DFT results

amorphous-phase InGaZnO4, reaction Zn-O + NH3 → Zn-NH2 + H-O of one molecule with one Zn-O bond, at one 1.97 Å bond picked as typical, with the attacked Zn bonded to 5 O, and the leaving O to 1 Zn and 3 In at angles of 92°, 115° and 139° to the bond, at the transition state by r²SCAN+rVV10 (remark: a learned potential made the glass; other bonds change too; the attacked bond doesn't fully break) → Bader charge of the attacked Zn 1.29 e, Bader charge of the leaving O -1.28 e, Bader charge of the molecule's N -1.35 e, Bader charge of the transferred H 0.59 e
amorphous-phase Zn2SiO4, reaction Zn-O + NH3 → Zn-NH2 + H-O of one molecule with one Zn-O bond, at one 2.01 Å bond picked for a low transition state and for a low product, with the attacked Zn bonded to 4 O, and the leaving O to 1 Si and 2 Zn at angles of 94° and 143° to the bond, with the molecule beside it, before it reacts by r²SCAN+rVV10 (remark: a learned potential made the glass; other bonds change too) → Bader charge of the attacked Zn 1.38 e, Bader charge of the leaving O -1.49 e, Bader charge of the molecule's N -1.28 e, Bader charge of the transferred H 0.50 e
amorphous ZnSnO3, reaction Zn-O + H2O → Zn-OH + H-O of one molecule with one Zn-O bond, at one 2.06 Å bond picked as typical, with the attacked Zn bonded to 5 O, and the leaving O to 2 Sn and 2 Zn at angles of 104°, 109° and 110° to the bond, at the transition state by r²SCAN+rVV10 (remark: a learned potential made the glass; other bonds change too; the highest of 2 saddles; the H passes by way of another atom; a higher saddle may lie on the way) → Bader charge of the attacked Zn 1.30 e, Bader charge of the leaving O -1.31 e, Bader charge of the molecule's O -1.30 e, Bader charge of the transferred H 0.64 e